SrGa2Se4 (space group I422) / r2SCAN+rVV10 / compression modulus 36 GPa
CaCoBH (space group P4/nmm) / r2SCAN / theoretical band gap E_g 0.00 eV
CuMo2F8 (space group P2/m) / r2SCAN+U / compression modulus 36 GPa
Y2Fe4SnGe3 (space group Amm2) / r2SCAN / crystallographic density D_x 6.90 g/cm^3 / cohesive energy 4.57 eV/atom / electronic density of states at the Fermi level N(E_F) 0.456 per eV per atom
Fe3CoIr2 (space group P-3m1) / r2SCAN / theoretical band gap E_g 0.00 eV
PdGa2O3 (space group R-3m) / r2SCAN / ΔE_f -1.50 eV/atom
BaAlRhO4 (space group Pc) / r2SCAN / crystallographic density D_x 5.44 g/cm^3 / energy relative to the most stable decomposition products 123 meV atom⁻¹ / cohesive energy 5.53 eV/atom
Hf3B (space group P4_2/n) / r2SCAN / V/N 17.4 Å³ per atom
YMnTe3 (space group Cmcm) / r2SCAN+rVV10 / net magnetization 0.80 μB per atom
SrPd3Si5 (space group R3m) / r2SCAN / net magnetization 0.00 μB per atom
AgAu6Zn2Al (space group P4mm) / r2SCAN+rVV10 / compression modulus 145 GPa
Ba3Ni3As4 (space group Cmcm) / r2SCAN / ΔE_f -0.89 eV/atom
Mn2PtTe (space group I4/mmm) / r2SCAN+rVV10 / ΔE_f -0.54 eV/atom
FeGa2S5 (space group Pnnm) / r2SCAN+rVV10 / ΔE_f -0.61 eV/atom
Sc2Se3 (space group Fddd) / diffusion Monte Carlo on cohesion (with LDA's fixed nodes) / DMC cohesive energy 4.99 eV/atom [observed: cohesive energy 4.91 eV per atom (heats of formation)]
NH4Mo2F13 (space group P1) / r2SCAN+rVV10 / ΔE_f -2.18 eV/atom